DFT results

low-density non-crystalline InGaZnO4 (mass density 5.24 g/cm³), O atom (neighbours Zn at 1.93 Å (which has 3 O), Zn at 1.94 Å (4 O), Zn at 2.01 Å (4 O), In at 2.26 Å (6 O); 3.41 Å from the defect) at an O vacancy holding one H (charge -1; as H on metal; the missing O was bonded to 2 Ga and 1 Zn; nearest metals Ga at 1.8 Å, Ga at 1.9 Å, Zn at 2.4 Å, Zn at 3.1 Å and Zn at 3.3 Å) by HSE06 on r2SCAN geometries (remark: such values missed their lab check; a learned potential made the glass; metals trap two of the electrons, and in HSE06 such forms are almost never as stable as charge +1) -> C_Q (e²qQ/h) of ¹⁷O 1.80 MHz, asymmetry parameter of the nuclear quadrupole interaction 0.63
intermediate in the aqueous cleavage of the Si-H bond of Si(OSiH3)3-H (a cluster model of silicon's native oxide) by water, 3 further explicit waters, in pure water, associative path; at this point: adduct by B3LYP-D4/C-PCM -> d(Si–H) for the bond to the leaving group 1.486 Å